Computed values

At the LDA level, monoclinic Ca2Ge3O8 [C2/m, No. 12] shows a calculated smallest direct gap of 3.498 eV.